a-SiO2 with a surface OH coverage of 4.1 per nm², HfCl4 adsorbed on a full inhibitor layer of trimethoxy(phenyl)silane (bound by SiPh(OMe)3 + H* → SiC8H11O2* + CH4O; 2.1 per nm²), less one molecule per cell,, A = 1.45 nm² per cell by transition-state theory on HSE06-D3(BJ)//r2SCAN+rVV10 (remark: not checked against measurements; one patch of a glass that a learned potential made; the reference layer relaxed to a lower form; the slab has a lower form; with estimated vibrations) -> molecular desorption activation energy from the local Arrhenius slope at 250 °C 1.49 eV, log10 of the first-order rate constant for molecular desorption in s⁻¹ at 150 °C -0.2, log10 of the first-order rate constant for molecular desorption in s⁻¹ at 250 °C 3.2, log10 of the first-order rate constant for molecular desorption in s⁻¹ at 350 °C 5.5
amorphous Si3N4 with 4.3 NH2 and 4.3 NH per 100 Å² of surface, 1,2,4-triazole adsorbed, A = 1.16 nm² per cell by transition-state theory on ωB97M-V//r2SCAN+rVV10 (remark: not checked against measurements; one patch of a glass that a learned potential made; the slab has a lower form) -> molecular desorption activation energy from the local Arrhenius slope at 250 °C 1.01 eV, log10 of the first-order rate constant for molecular desorption in s⁻¹ at 150 °C 5.1, log10 of the first-order rate constant for molecular desorption in s⁻¹ at 250 °C 7.5, log10 of the first-order rate constant for molecular desorption in s⁻¹ at 350 °C 9.0, log10 of the first-order rate constant for molecular desorption in s⁻¹ at 450 °C 10.1
bare ruthenium(0001), Hf(NO3)4 adsorbed on a full inhibitor layer of acetic acid (bound by AcOH → C2H3O2* + ½ H2; 7.6 per nm²), A = 1.57 nm² per cell by transition-state theory on r2SCAN+rVV10 (remark: not checked against measurements; the adsorbed precursor is ionized, so this holds only at about one per cell; with estimated vibrations) -> molecular desorption activation energy from the local Arrhenius slope at 250 °C 0.73 eV, log10 of the pre-exponential for desorption of the adsorbed molecule without reaction, in s⁻¹, at 250 °C 17.7, log10 of the first-order rate constant for molecular desorption in s⁻¹ at 150 °C 8.9, log10 of the first-order rate constant for molecular desorption in s⁻¹ at 250 °C 10.6, log10 of the first-order rate constant for molecular desorption in s⁻¹ at 350 °C 11.7
a-HfO2 with a surface OH coverage of 6.7 per nm², HfI4 adsorbed on a full inhibitor layer of (dimethylamino)trimethylsilane (bound by SiMe3(NMe2) + H* → SiC3H9* + C2H7N; 2.5 per nm²), less one molecule per cell,, A = 1.19 nm² per cell by transition-state theory on optB88-vdW//r2SCAN+rVV10 (remark: not checked against measurements; it binds more strongly between the inhibitors; one patch of a glass that a learned potential made; with estimated vibrations) -> molecular desorption activation energy from the local Arrhenius slope at 250 °C 1.19 eV, log10 of the first-order rate constant for molecular desorption in s⁻¹ at 150 °C 5.0, log10 of the first-order rate constant for molecular desorption in s⁻¹ at 250 °C 7.8, log10 of the first-order rate constant for molecular desorption in s⁻¹ at 350 °C 9.6
bare molybdenum(110), MoCl5 adsorbed on a full inhibitor layer of thiophene (bound by thiophene → C4H4S*; 2.6 per nm²), less one molecule per cell,, A = 1.54 nm² per cell by transition-state theory on rev-vdW-DF2//r2SCAN+rVV10 (remark: not checked against measurements; with estimated vibrations) -> molecular desorption activation energy from the local Arrhenius slope at 400 °C 3.40 eV, log10 of the first-order rate constant for molecular desorption in s⁻¹ at 250 °C -14.8, log10 of the first-order rate constant for molecular desorption in s⁻¹ at 400 °C -7.4, log10 of the first-order rate constant for molecular desorption in s⁻¹ at 550 °C -2.8
bare tungsten(110), HfI4 adsorbed on a full inhibitor layer of trimethoxy(propyl)silane (bound by Si(nPr)(OMe)3 → SiC5H13O2* + CH2O* + ½ H2; 2.0 per nm²), A = 1.48 nm² per cell by transition-state theory on optB88-vdW//r2SCAN+rVV10 (remark: not checked against measurements; with estimated vibrations) -> molecular desorption activation energy from the local Arrhenius slope at 250 °C 0.81 eV, log10 of the first-order rate constant for molecular desorption in s⁻¹ at 150 °C 8.2, log10 of the first-order rate constant for molecular desorption in s⁻¹ at 250 °C 10.0, log10 of the first-order rate constant for molecular desorption in s⁻¹ at 350 °C 11.3
amorphous Al2O3 with 7.2 OH per nm², carrying the product of O-H* + RuO4 → O-RuO3(OH)*, H2 adsorbed, A = 1.11 nm² per cell by transition-state theory on HSE06-D3(BJ)//r2SCAN+rVV10 (remark: not checked against measurements; its electronic state is in doubt; one patch of a glass that a learned potential made; the slab has a lower form) -> molecular desorption activation energy from the local Arrhenius slope at 250 °C 0.04 eV, log10 of the first-order rate constant for molecular desorption in s⁻¹ at 150 °C 12.5, log10 of the first-order rate constant for molecular desorption in s⁻¹ at 250 °C 12.6, log10 of the first-order rate constant for molecular desorption in s⁻¹ at 350 °C 12.7, log10 of the first-order rate constant for molecular desorption in s⁻¹ at 450 °C 12.7